According to PBEsol, In3Al3Sb2As4 [No. 156] (biaxial ε_∥ = -2%, (11-20) plane) has an average volume per atom of 26.8 Å³/atom.
According to LDA, ordered LiCaBr0.5Cl2.5 [No. 1] has a formation energy per atom of -2.33 eV atom⁻¹.